Zn3Pd2NiSc6 in Cmmm, no. 65; LDA (VWN) (remark: doubtful: it includes the strain energy of another functional's geometry); energy of mixing from Sc2PdZn and Sc2NiZn in the P4/mmm structure: 6.716 meV/atom